Calculated properties

1. 2H-WSe2 [P63/mmc]: HSE calculated VBM–CBM gap 1.5 eV [observed: band gap = 1.2 eV (layer-type)]
2. orthorhombic Ti₂NbCN₂ [Imm2, No. 44]: r²SCAN electron-phonon coupling parameter 0.727, mean free path le of conduction electrons at room temperature 3.816 nm
3. GaAl4N2P3 [I-4m2], +1.6% biaxial strain in the (001) plane, other dimensions held: SG4 calculated VBM–CBM gap 0.0 eV
4. ScGaAl2N4 [P3m1], -1% uniaxial strain along [0001]: r²SCAN0 calculated Eg (direct) 5.395 eV